Computed values

crystal, space group, system, functional, remark, highest-frequency Γ mode without LO–TO splitting [1/cm]
Co2AlSi2, "P-3m1, #164", -, r2SCAN, without LO-TO splitting, 440
InScO2, R-3m, -, PBEsol, without LO-TO splitting, 598
SrGe2, "I41/amd, #141", -, vdW-DF2, without LO-TO splitting, 185
MoVS2Se2, P3m1, at 2 GPa, rVV10, without LO-TO splitting, 409
Ta2Pt3, "I4/mmm, #139", -, r2SCAN, without LO-TO splitting, 180
MgPtP, "P-6m2, #187", -, optB88-vdW, without LO-TO splitting, 335
Sc2AsTe, "P63/mmc, #194", "(0001) biaxial strain, ε = -3%", PET-OMat-S (machine-learned potential), without LO-TO splitting, 257
BaCuAgSnGe, "Imm2, #44", -, HSE06, without LO-TO splitting, 179